AgCuIn2S4 (space group I-4)
functional: DFT (r2SCAN)
vibrational Helmholtz free energy at 50 K: 32 meV atom⁻¹
vibrational Helmholtz free energy at 100 K: 27 meV atom⁻¹
vibrational Helmholtz free energy at 200 K: 6 meV atom⁻¹
vibrational Helmholtz free energy at 298 K: -26 meV atom⁻¹
vibrational Helmholtz free energy at 600 K: -166 meV atom⁻¹
vibrational Helmholtz free energy at 1000 K: -410 meV atom⁻¹

Al$_{2}$CaMg$_{2}$N$_{4}$ (space group Cm)
functional: DFT (r2SCAN)
vibrational Helmholtz free energy at 50 K: 80 meV atom⁻¹
vibrational Helmholtz free energy at 100 K: 79 meV atom⁻¹
vibrational Helmholtz free energy at 200 K: 74 meV atom⁻¹
vibrational Helmholtz free energy at 298 K: 62 meV atom⁻¹
vibrational Helmholtz free energy at 600 K: -7 meV atom⁻¹
vibrational Helmholtz free energy at 1000 K: -152 meV atom⁻¹

Co$_{2}$GaNb (space group Fm$\bar{3}$m)
functional: DFT (r2SCAN)
vibrational Helmholtz free energy at 50 K: 36 meV atom⁻¹
vibrational Helmholtz free energy at 100 K: 34 meV atom⁻¹
vibrational Helmholtz free energy at 200 K: 20 meV atom⁻¹
vibrational Helmholtz free energy at 298 K: -5 meV atom⁻¹
vibrational Helmholtz free energy at 600 K: -123 meV atom⁻¹
vibrational Helmholtz free energy at 1000 K: -339 meV atom⁻¹

B2 ruthenium monoaluminide
functional: DFT (r2SCAN)
vibrational Helmholtz free energy at 50 K: 44 meV atom⁻¹
vibrational Helmholtz free energy at 100 K: 43 meV atom⁻¹
vibrational Helmholtz free energy at 200 K: 31 meV atom⁻¹
vibrational Helmholtz free energy at 298 K: 9 meV atom⁻¹
vibrational Helmholtz free energy at 600 K: -97 meV atom⁻¹
vibrational Helmholtz free energy at 1000 K: -296 meV atom⁻¹

SrCa3F8 (space group Pm-3m)
functional: DFT (r2SCAN)
vibrational Helmholtz free energy at 50 K: 46 meV atom⁻¹
vibrational Helmholtz free energy at 100 K: 44 meV atom⁻¹
vibrational Helmholtz free energy at 200 K: 33 meV atom⁻¹
vibrational Helmholtz free energy at 298 K: 13 meV atom⁻¹
vibrational Helmholtz free energy at 600 K: -91 meV atom⁻¹
vibrational Helmholtz free energy at 1000 K: -286 meV atom⁻¹

CuAu2PS4 (space group P1)
functional: DFT (r2SCAN)
vibrational Helmholtz free energy at 50 K: 38 meV atom⁻¹
vibrational Helmholtz free energy at 100 K: 33 meV atom⁻¹
vibrational Helmholtz free energy at 200 K: 12 meV atom⁻¹
vibrational Helmholtz free energy at 298 K: -19 meV atom⁻¹
vibrational Helmholtz free energy at 600 K: -154 meV atom⁻¹
vibrational Helmholtz free energy at 1000 K: -391 meV atom⁻¹

MnPtS$_{4}$ (space group C2/m)
functional: r2SCAN+rVV10
vibrational Helmholtz free energy at 50 K: 45 meV atom⁻¹
vibrational Helmholtz free energy at 100 K: 43 meV atom⁻¹
vibrational Helmholtz free energy at 200 K: 31 meV atom⁻¹
vibrational Helmholtz free energy at 298 K: 9 meV atom⁻¹
vibrational Helmholtz free energy at 600 K: -97 meV atom⁻¹
vibrational Helmholtz free energy at 1000 K: -297 meV atom⁻¹

Ba$_{4}$InO$_{8}$Ta (space group Cmmm)
functional: DFT (r2SCAN)
vibrational Helmholtz free energy at 50 K: 48 meV atom⁻¹
vibrational Helmholtz free energy at 100 K: 45 meV atom⁻¹
vibrational Helmholtz free energy at 200 K: 29 meV atom⁻¹
vibrational Helmholtz free energy at 298 K: 5 meV atom⁻¹
vibrational Helmholtz free energy at 600 K: -109 meV atom⁻¹
vibrational Helmholtz free energy at 1000 K: -317 meV atom⁻¹

HgY (space group Pm$\bar{3}$m)
functional: DFT (r2SCAN)
vibrational Helmholtz free energy at 50 K: 13 meV atom⁻¹
vibrational Helmholtz free energy at 100 K: 3 meV atom⁻¹
vibrational Helmholtz free energy at 200 K: -32 meV atom⁻¹
vibrational Helmholtz free energy at 298 K: -79 meV atom⁻¹
vibrational Helmholtz free energy at 600 K: -268 meV atom⁻¹
vibrational Helmholtz free energy at 1000 K: -579 meV atom⁻¹

SrSeO4 (space group Cmcm)
functional: DFT (r2SCAN)
vibrational Helmholtz free energy at 50 K: 68 meV atom⁻¹
vibrational Helmholtz free energy at 100 K: 66 meV atom⁻¹
vibrational Helmholtz free energy at 200 K: 53 meV atom⁻¹
vibrational Helmholtz free energy at 298 K: 32 meV atom⁻¹
vibrational Helmholtz free energy at 600 K: -66 meV atom⁻¹
vibrational Helmholtz free energy at 1000 K: -250 meV atom⁻¹

ClGa$_{3}$Li$_{4}$O$_{12}$Si$_{3}$ (space group P$\bar{4}$3n)
functional: DFT (r2SCAN)
vibrational Helmholtz free energy at 50 K: 83 meV atom⁻¹
vibrational Helmholtz free energy at 100 K: 82 meV atom⁻¹
vibrational Helmholtz free energy at 200 K: 74 meV atom⁻¹
vibrational Helmholtz free energy at 298 K: 60 meV atom⁻¹
vibrational Helmholtz free energy at 600 K: -15 meV atom⁻¹
vibrational Helmholtz free energy at 1000 K: -168 meV atom⁻¹

ScInIrO6 (space group P-31c)
functional: DFT (r2SCAN)
vibrational Helmholtz free energy at 50 K: 68 meV atom⁻¹
vibrational Helmholtz free energy at 100 K: 67 meV atom⁻¹
vibrational Helmholtz free energy at 200 K: 59 meV atom⁻¹
vibrational Helmholtz free energy at 298 K: 43 meV atom⁻¹
vibrational Helmholtz free energy at 600 K: -40 meV atom⁻¹
vibrational Helmholtz free energy at 1000 K: -205 meV atom⁻¹